Computed values

formula	symmetry	system	method	result
beta-CoAl	-	-	GGA-PBEsol	electronic density of states near the Fermi level (within about 0.2 eV) 0.425 states/eV per atom; mean magnitude of the group velocity on the Fermi surface 3.175 10⁵ m/s
magnesium zinc oxide MgZnO₂	P-6m2, #187	(10-10) plane strained biaxially by -1.5%	r2SCAN+D3(BJ)	volume per atom 11 Å³/atom